Computed values

compound; symmetry; functional; remark; result
intermetallic TaNbNi2Al4; Cm; PBE; doubtful: it includes the strain energy of another functional's geometry; formation energy per atom -0.2 eV per atom
CrMn2Se3; C2/m; PBEsol; -; mean bond length between the Se site and its 6 nearest neighbours 2.573 angstrom